DFT results

We ran r2SCAN+rVV10 on CdZn₁₅ (space group No. 187) and found that its bulk modulus is 77 GPa.
When Zn₃Al₆SiP₄Se₈ (space group No. 3) is calculated with DFT-r2SCAN, the bulk modulus is 58 GPa.
We ran DFT-r2SCAN on Y₁₀Rh₃Pd₂₇ (space group No. 79) and found that its bulk modulus is 140 GPa.
We ran DFT-r2SCAN on Ta₆B₄C₅ (space group No. 12) and found that its net magnetic moment is 0.0 μB/atom.
We ran DFT-r2SCAN on Zr₄N₅ (space group No. 12) (spin-unpolarized) and found that its density is 5.65 g/cm³, its cohesive energy is 6.93 eV/atom and its states at Fermi level is 0.136 per eV per atom.
When TlAsO4 (space group Cmcm) is calculated with r2SCAN+rVV10, the volume is 14 Å³/atom.
We ran DFT-r2SCAN on a phenacite-type lithium tungstate(112̄0) slab and found that its surface energy is 0.5 J/m2.
We ran the study of doping limits (r2SCAN, against HSE06's band edges) on Mg₃Ga₁₀Ge₃P₁₆ (space group No. 218) and found that its p-type doping limit above the valence-band top is 0.82 eV, its n-type doping limit below the conduction-band bottom is 0.83 eV and its lower doping limit is 0.82 eV.
We ran DFT-r2SCAN on a ThFe₂B₂(100) slab (space group No. 70) (spin-unpolarized) and found that its surface energy is 2.3 J/m2.
When Co4Mn9O26 (space group C2/c) is calculated with r2SCAN+U+rVV10, the formation energy is -1.5 eV/atom.
When CuRuO4 (space group Cmmm) is calculated with DFT-r2SCAN, the bulk modulus is 206 GPa.
We ran r2SCAN+rVV10 on Sr₅Pt₉P₇ (space group No. 174) and found that its net magnetic moment is 0.0 μB/atom.
When Mg3HfTi5O3N6 (space group I4mm) is calculated with DFT-r2SCAN, the surface energy of the lowest termination of the easiest face is 1.33 J/m² and the work function of the lowest termination of the easiest face is 2.22 eV.
We ran DFT-r2SCAN on a Ta₃Au₂C₂(0001) slab (space group No. 164) (remark: on (0001), next to Au) and found that its barrier to splitting gaseous H2O in r2SCAN is 1.25 eV, its barrier to splitting adsorbed H2O in r2SCAN is 1.55 eV, its transition-state energy for splitting H2O in r2SCAN is 1.25 eV and its energy of H2O's fragments side by side in r2SCAN is 0.73 eV.
We ran DFT-r2SCAN on Ca₁₀As₂S₇ (space group No. 14) and found that its density is 2.76 g/cm³, its energy above competing phases is 23 meV/atom and its cohesive energy is 4.64 eV/atom.
We ran DFT-HSE06 on RaGe2O5 (space group Cmce) and found that its calculated band gap is 3.8 eV.
We ran DFT-r2SCAN on ZrTa₂Al₂C₂ (space group No. 166) and found that its shear modulus is 91 GPa and its Young's modulus is 231 GPa.
We ran DFT-r2SCAN on La₂Pt₅B₂ (space group No. 123) and found that its formation energy is -0.8 eV/atom.
We ran DFT-r2SCAN on a CaMgSnSiP₄(110) slab (space group No. 7) (remark: may be polar) and found that its surface energy is 0.7 J/m2.
When a GdGa₂(101̄1) slab (space group No. 191) is calculated with DFT-r2SCAN, the surface energy is 1.1 J/m2.
We ran DFT-r2SCAN on In₇SnGe₇BO₂₈ (space group No. 1) and found that its net magnetic moment is 0.0 μB/atom.
When Y2S3 (space group R-3m) is calculated with evGW0 from r2SCAN, the least direct gap by evGW0 is 4.42 eV. Measurements on Y2S3 (monoclinic, P21/m) find a band gap of 2.58 eV.
When SrCa₂WO₆ (space group No. 146) is calculated with DFT-HSE06, the static dielectric constant is 28.
When MgZnSi2N4 (space group Pc) is calculated with DFT-r2SCAN, the density is 4.02 g/cm³, the energy above competing phases is -3 meV/atom and the cohesive energy is 5.13 eV/atom.
When LaScHf2N4 (space group R-3m) is calculated with DFT-r2SCAN, the formation energy is -1.9 eV/atom.
We ran DFT-r2SCAN on CaYZrSb₃ (space group No. 44) and found that its calculated band gap is 0.0 eV.
We ran the study of doping limits (r2SCAN, against HSE06's band edges) on kesterite Ag₂ZnSiSe₄ and found that its n-type doping limit below the conduction-band bottom is 0.73 eV, its p-type doping limit above the valence-band top is 0.24 eV and its higher doping limit is 0.73 eV.
When RhCu₃H (space group No. 156) is calculated with DFT (LDA), the shear modulus is 72 GPa and the Young's modulus is 192 GPa.
When BaCaTiO₄ (space group No. 14) is calculated with DFT-HSE06, the calculated band gap is 5.9 eV.
When CoCr₃N₄ (space group No. 123) is calculated with DFT-r2SCAN, the density is 6.49 g/cm³, the cohesive energy is 4.83 eV/atom and the states at Fermi level is 0.314 per eV per atom.
When Ta2NbB6 (space group P-3m1) is calculated with DFT-r2SCAN, the volume is 10 Å³/atom.
We ran DFT-r2SCAN on Ni₈Pt₈B (space group No. 139) and found that its shear modulus is 83 GPa and its Young's modulus is 221 GPa.